First-principles data

Crystal	Symmetry	Case	Method	Work function [eV]
CuAl$_{2}$	-	(110) slab, around 12 angstroms thick, outermost aluminum swapped out for indium	DFT (PBEsol)	4.31
Ti$_{3}$CN$_{2}$ (001) surface	I4/mmm	12.7 Å thick film	RPBE	2.73
LaGaSb2	C2221	(110) surface, 8.5 Å film	DFT (PBEsol)	4.48
ordered PbS$_{0.5}$Se$_{0.5}$ (11$\bar{2}$0) surface	R$\bar{3}$m	6.5 Å thick film	DFT (PBE)	4.33